Computed values

According to DFT (PBE), a 2D slab of germanium monosulfide (GeS) (strained +3% along both in-plane axes) has an energy relative to the unstrained cell of 8.402 meV/atom and a mean in-plane stress, positive in tension of 1.156 N/m.
At the DFT (PBEsol) level, monoclinic TiSn3S4Se4 in Cm (-1.5% [100] uniaxial strain) shows an energy relative to the unstrained cell of 1.123 meV/atom and a uniaxial stress, positive in tension of -0.906 GPa.
At the DFT (PBEsol) level, rhombohedral bismuth indate (BiInO3) in R32 (strained +2.25% in shear between [1-100] and [11-20]) shows an energy relative to the unstrained cell of 1.123 meV/atom and a shear stress of 1.093 GPa.
At the PET-OMat-S (machine-learned potential) level, orthorhombic Cd3Mg4O7 in Imm2 (+0.5% [010] uniaxial strain) shows an energy relative to the unstrained cell of 0.098 meV/atom and a uniaxial stress, positive in tension of 0.456 GPa.
At the CHGNet 0.3.0 (machine-learned potential) level, orthorhombic PtNiSi2 in Pmn2_1 (+3% [010] uniaxial strain) shows an energy relative to the unstrained cell of 2.953 meV/atom and a uniaxial stress, positive in tension of 2.374 GPa.
According to MACE-MPA-0 (machine-learned potential), rhombohedral BiRuO3 in R3c (-3% [0001] uniaxial strain) has an energy relative to the unstrained cell of 2.536 meV/atom and a uniaxial stress, positive in tension of -2.090 GPa.
According to SevenNet-0 (machine-learned potential), monoclinic ordered Cd0.375Zn0.625S0.625Se0.375 in Cm (+0.8% [010] uniaxial strain) has an energy relative to the unstrained cell of 0.260 meV/atom and a uniaxial stress, positive in tension of 0.442 GPa.
According to DFT-LDA, LiSi2N3 in Cmc21 (+2.25% shear strain between [100] and [001]) has an energy relative to the unstrained cell of 1.591 meV/atom and a shear stress of 2.378 GPa.
According to DFT (PBE), rhombohedral ordered Ge1.5Si1.5N4 in R3 (+2.25% (0001) biaxial strain, out-of-plane dimension fixed) has an energy relative to the unstrained cell of 17.45 meV/atom and a mean in-plane stress, positive in tension of 11.27 GPa.
According to DFT (PBE), hexagonal silicon dioxide (SiO2) in P6_222 (+0.5% [1-100] uniaxial strain) has an energy relative to the unstrained cell of 0.129 meV/atom and a uniaxial stress, positive in tension of 0.624 GPa.
At the GFN1-xTB (tight binding) level, nevskite (BiSe) in P-3m1 (-2.4% biaxial strain in the (0001) plane) shows an energy relative to the unstrained cell of 7.227 meV/atom and a mean in-plane stress, positive in tension of -1.813 GPa.
At the PET-OMAD-S (machine-learned potential) level, tetragonal Nb2SiN in P4/mmm (strained +1.5% in shear between [110] and [001]) shows an energy relative to the unstrained cell of 0.520 meV/atom and a shear stress of 0.792 GPa.
According to MACE-MPA-0 (machine-learned potential), In2GaAlN4 in Pm (+1% biaxial strain in the (010) plane) has an energy relative to the unstrained cell of 2.289 meV/atom and a mean in-plane stress, positive in tension of 2.731 GPa.
According to AM05, cubic ordered BaZr0.5Ti0.5O3 in Fm-3m (-1.5% [110] uniaxial strain, lateral dimensions fixed) has an energy relative to the unstrained cell of 3.061 meV/atom and a uniaxial stress, positive in tension of -4.870 GPa.
According to DFT (PBEsol), orthorhombic Ba2SrTi3O9 in Amm2 ((001) in-plane biaxial strain of +0.8%) has an energy relative to the unstrained cell of 1.557 meV/atom and a mean in-plane stress, positive in tension of 2.785 GPa.
At the PET-OMat-S (machine-learned potential) level, V5B2Si in I4/mcm (+1.6% biaxial strain in the (100) plane, other dimensions held) shows an energy relative to the unstrained cell of 9.201 meV/atom and a mean in-plane stress, positive in tension of 7.917 GPa.
At the PET-OMat-S+D3(BJ) (machine-learned potential) level, CdCl2-type nickel(II) chloride in R-3m (-3% (0001) biaxial strain, out-of-plane dimension fixed) shows an energy relative to the unstrained cell of 13.74 meV/atom and a mean in-plane stress, positive in tension of -4.066 GPa.
According to PET-OMAD-S (machine-learned potential), Be2Zn3S3Se2 in R3m (-0.75% biaxial strain in the (0001) plane) has an energy relative to the unstrained cell of 1.003 meV/atom and a mean in-plane stress, positive in tension of -1.187 GPa.
At the PET-MAD-S 1.6+D3(BJ) (machine-learned potential) level, monoclinic GeSi2N4 in Cc (-2.4% [010] uniaxial strain) shows an energy relative to the unstrained cell of 6.759 meV/atom and a uniaxial stress, positive in tension of -8.865 GPa.
According to DFT (PBEsol), a sheet of SnGeHf2O6 (+1.5% biaxial strain in its plane) (remark: doubtful: two programs disagree under PBEsol) has an energy relative to the unstrained cell of 4.469 meV/atom.
According to MACE-MPA-0 (machine-learned potential), TiGaSb in Fdd2 (+0.8% biaxial strain in the (010) plane) has an energy relative to the unstrained cell of 1.088 meV/atom and a mean in-plane stress, positive in tension of 1.182 GPa.
According to MACE-MPA-0+D3(BJ) (machine-learned potential), monoclinic bismuth disulfide (BiS2) in C2/m (+1.6% [100] uniaxial strain, lateral dimensions fixed) has an energy relative to the unstrained cell of 1.778 meV/atom and a uniaxial stress, positive in tension of 1.513 GPa.
At the PET-MAD-S 1.6 (machine-learned potential) level, monoclinic ordered Ta0.5Nb0.5As0.375P0.625 in Pm (+0.8% [100] uniaxial strain) shows an energy relative to the unstrained cell of 0.740 meV/atom and a uniaxial stress, positive in tension of 1.809 GPa.
At the DFT (PBEsol) level, hexagonal ZrSiC2 in P6_3mc (+3% (0001) biaxial strain, out-of-plane dimension fixed) shows an energy relative to the unstrained cell of 25.65 meV/atom and a mean in-plane stress, positive in tension of 9.861 GPa.